| Formula | Case | Functional | Result |
|---|---|---|---|
| first transition state in the aqueous cleavage of the Ge-Ge bond of Ge(GeH3)(OH)2-GeH3 (a cluster model of germanium) by OH⁻ | no further explicit waters, etchant at 1 mol/L, associative path; at this point: Ge-O forms and H transfer | B3LYP-D4/C-PCM | r(Ge–Ge_leaving) 2.438 Å; imaginary-mode frequency νi (magnitude) 96 cm-1; length of the forming Ge–O bond 2.663 Å; bond angle between the attacking and departing groups 83 ° |
| the second intermediate in the aqueous cleavage of the Ge-Ge bond of Ge(GeH3)2(OH)-GeH3 (a cluster model of germanium) by HF with H3O⁺ | 3 further explicit waters, etchant at 1 mol/L, its parts already together, associative path; at this point: with the bond broken and a new group on the center | B3LYP-D4/C-PCM | r(Ge–Ge_leaving) 4.387 Å; Ge–F bond distance (new bond) 1.811 Å; new bond–leaving group bond angle 114 ° |
| the third transition state in the aqueous cleavage of the Ge-Ge bond of Ge(OH)2-Ge on an edge of a ten-atom cage cut from germanium and capped with H, as on a (100) face (a cluster model of germanium) by HF2⁻ | 3 further explicit waters, etchant at 1 mol/L, associative path; at this point: 2 H transfers | B3LYP-D4/C-PCM | r(Ge–Ge_leaving) 4.283 Å; imaginary-mode frequency νi (magnitude) 1280 cm-1 |
| aqueous Ge(OH)2F-GeH3 | before any attack on the bond shown by the dash | B3LYP-D4/C-PCM | r(Ge–Ge_leaving) 2.443 Å |
| transition state in the aqueous oxidation of the Ge-Ge bond of Ge(GeH3)2(OH)-GeH3 (a cluster model of germanium) by ClO⁻ | 3 further explicit waters, etchant at 1 mol/L, one-step oxidation; at this point: 2 Ge-O bonds form, Ge-Ge breaks and O-Cl breaks | B3LYP-D4/C-PCM | r(Ge–Ge_leaving) 2.553 Å; imaginary-mode frequency νi (magnitude) 260 cm-1; length of the forming Ge–O bond 2.025 Å; bond angle between the attacking and departing groups 68 ° |
| intermediate in the aqueous cleavage of the Ge-Ge bond of GeH(GeH3)2-GeH3 (a cluster model of germanium) by HF2⁻ with NH4⁺ | 3 further explicit waters, etchant at 1 mol/L, its parts already together, direct path with no adduct; at this point: with the bond broken and a new group on the center | B3LYP-D4/C-PCM | r(Ge–Ge_leaving) 3.401 Å; Ge–F bond distance (new bond) 2.000 Å; new bond–leaving group bond angle 159 ° |
| second transition state in the aqueous cleavage of the Ge-Ge bond of Ge(GeH3)2(OH)-GeH3 (a cluster model of germanium) by OH⁻ with N(CH3)4⁺ | 3 further explicit waters, etchant at 1 mol/L, its parts already together, direct path with no adduct; at this point: H transfer | B3LYP-D4/C-PCM | r(Ge–Ge_leaving) 4.232 Å; imaginary-mode frequency νi (magnitude) 1393 cm-1 |
| first transition state in the aqueous cleavage of the Ge-Ge bond of Ge(GeH3)2(OH)-GeH3 (a cluster model of germanium) by water (helped by H3PO4) | 3 further explicit waters, etchant at 1 mol/L, direct path with no adduct; at this point: Ge-O forms, Ge-Ge breaks and 2 H transfers | B3LYP-D4/C-PCM | r(Ge–Ge_leaving) 3.421 Å; imaginary-mode frequency νi (magnitude) 52 cm-1; length of the forming Ge–O bond 1.849 Å; bond angle between the attacking and departing groups 162 ° |
| first transition state in the aqueous cleavage of the Ge-Ge bond of Ge(OH)2-Ge on an edge of a ten-atom cage cut from germanium and capped with H, as on a (100) face (a cluster model of germanium) by F⁻ | 3 further explicit waters, etchant at 1 mol/L, associative path; at this point: Ge-F forms | B3LYP-D4/C-PCM | r(Ge–Ge_leaving) 2.499 Å; imaginary-mode frequency νi (magnitude) 96 cm-1; length of the forming Ge–F bond 2.258 Å; bond angle between the attacking and departing groups 170 ° |